Simulation summary

According to r2SCAN on HSE06 geometries, Ga on Mg's site next to N on O's site in MgO in Fm-3m (charge +1, spin 1/2, about C2v symmetry, nucleus: Mg with 5 O at 2.08 to 2.11 Å and 1 N at 2.22 Å, 2.22 Å from the atom with the most spin) has a ²⁵Mg quadrupolar coupling constant CQ of 0.59 MHz and a net spin within the atom's Voronoi cell of -0.004 electrons. According to r2SCAN on HSE06 geometries, the (Mg_Al–Zr_Al) defect complex in sapphire (Al2O3) (charge +1, spin 1/2, about C1 symmetry, nucleus: Mg with 6 O at 1.89 to 2.37 Å, part of the defect, 2.37 Å from the atom with the most spin) has a ²⁵Mg quadrupolar coupling constant CQ of 10.3 MHz and a net spin within the atom's Voronoi cell of 0.004 electrons.